DFT results

With DFT (PBE), we obtain for a neutral C vacancy in rock-salt TaC in Fm-3m (32-atom cell, C-rich) a formation energy of 0.64 eV.
Calculations on neutral N_i in Ni (27-site supercell, all Δμ = 0 relative to the elemental phases) with DFT (PBE) yield a formation energy of 0.89 eV.
Calculations on neutral H_i in AlSb in P3m1, trigonal ((0001) biaxial strain ε = +2.25%, 36-atom cell, Sb-rich limit) with DFT (PBE) (remark: doubtful: it includes the strain energy of another functional's geometry) yield a formation energy of 1.39 eV.
With DFT (PBEsol), we obtain for neutral Va_V in TiVO4 in P-42_1m, tetragonal (24-site supercell, all Δμ = 0 relative to the elemental phases) a formation energy of 6.95 eV.
Calculations on a neutral N interstitial in NiAl7 in P-1 (32-atom cell, Ni-rich) with MACE-MPA-0 (machine-learned potential) yield a formation energy of -1.04 eV.
Calculations on neutral Te_Bi (site 1 of 3) in GeBi3SbTe7 in P3m1, trigonal (36-site supercell, all Δμ = 0 relative to the elemental phases) with PET-MAD-S 1.6 (machine-learned potential) (remark: doubtful: it includes the strain energy of another functional's geometry) yield a formation energy of 1.23 eV.
Calculations on neutral S_Se (next to 3 Cd and 1 Zn) in CdZn5S3Se3 in P3m1, trigonal (36-site supercell, all Δμ = 0 relative to the elemental phases) with DFT (PBEsol) yield a formation energy of -0.36 eV.
Calculations on neutral H_i in WSiC2 in P6_3mc, hexagonal (32-site supercell, all Δμ = 0 relative to the elemental phases) with DFT-LDA (remark: doubtful: it includes the strain energy of another functional's geometry) yield a formation energy of -0.48 eV.
With DFT-LDA, we obtain for neutral Sb_i in Sb4SeTe5 in P-1, triclinic (30-site supercell, all Δμ = 0 relative to the elemental phases) (remark: doubtful: it includes the strain energy of another functional's geometry) a formation energy of 1.85 eV.
Calculations on neutral Vac_Mo in WMoSi4 in Cmmm, orthorhombic (36-site supercell, all Δμ = 0 relative to the elemental phases) with DFT (PBEsol) yield a formation energy of 3.75 eV.
With DFT (PBEsol), we obtain for neutral H_i in TaNbN in P3m1, trigonal (27-site supercell, all Δμ = 0 relative to the elemental phases) a formation energy of -0.05 eV.
With MACE-MPA-0 (machine-learned potential), we obtain for neutral Cu_i in ZnGeCSe in I2_12_12_1, orthorhombic (32-site supercell, all Δμ = 0 relative to the elemental phases) a formation energy of 1.20 eV.
Calculations on neutral Ge_Pb in PbGe in F-43m, cubic (Pb-rich limit, 32-atom supercell) with DFT-LDA yield a formation energy of -0.61 eV.
With optB88-vdW, we obtain for neutral Ru_Si in Ru4Ge3Si in R3, rhombohedral (32-site supercell, all Δμ = 0 relative to the elemental phases) (remark: doubtful: it includes the strain energy of another functional's geometry) a formation energy of 2.48 eV.
Calculations on neutral Al_Ga in GaAl3N4 in Pmn2_1, orthorhombic (32-site supercell, all Δμ = 0 relative to the elemental phases) with MACE-MPA-0 (machine-learned potential) yield a formation energy of -1.86 eV.
With DFT (PBE), we obtain for neutral Vac_Al in InAlN2 in I-42d, tetragonal (32-site supercell, all Δμ = 0 relative to the elemental phases) a formation energy of 9.11 eV.
Calculations on a neutral Ge vacancy (site 3 of 7) in SiGe7 in P3m1 (72-atom cell, Si-rich) with PET-OMat-S (machine-learned potential) yield a formation energy of 2.56 eV.
Calculations on neutral Vac_O (site 1 of 8) in Hf3ZrO8 in P1, triclinic (24-site supercell, all Δμ = 0 relative to the elemental phases) with DFT (PBE) yield a formation energy of 6.09 eV.
Calculations on a neutral O vacancy (site 5 of 5) in K2SbNbO6 in Pmm2 (40-atom cell, from the pure elements) with r2SCAN meta-GGA yield a formation energy of 3.66 eV.
With revPBE, we obtain for neutral Vac_Sb in Pd2SbHg in Fm-3m, cubic (32-site supercell, all Δμ = 0 relative to the elemental phases) (remark: doubtful: it includes the strain energy of another functional's geometry) a formation energy of 0.04 eV.
With DFT (PBE), we obtain for neutral Sb_As in B2AlAsSb2 in P3m1, trigonal (24-site supercell, all Δμ = 0 relative to the elemental phases) (remark: doubtful: it includes the strain energy of another functional's geometry) a formation energy of 1.59 eV.
With AM05, we obtain for neutral N_i in orthorhombic NaH2N (32-site supercell, all Δμ = 0 relative to the elemental phases) (remark: doubtful: it includes the strain energy of another functional's geometry) a formation energy of 1.73 eV.
Calculations on neutral Ti_Mo (site 3 of 3) in TiMo3CN3 in P3m1, trigonal (32-site supercell, all Δμ = 0 relative to the elemental phases) with r2SCAN meta-GGA yield a formation energy of -1.97 eV.
Calculations on neutral Vac_Sn in SnSi2O6 in C2, monoclinic (36-site supercell, all Δμ = 0 relative to the elemental phases) with DFT (PBEsol) yield a formation energy of 12.19 eV.